{"compound": "YBrClI", "space_group": "P-1", "system": "+1% uniaxial strain along [010]", "method": "RS-DDH", "calculated band gap [eV]": 4.2}
{"compound": "Hf3Si2O10", "space_group": "R-3m", "system": "on the lattice of Hf3V2O10", "method": "r2SCAN meta-GGA", "mean distance to the nearest neighbour [Å]": 2.008, "mean distance from the Si site to its 8 nearest neighbours [Å]": 2.030}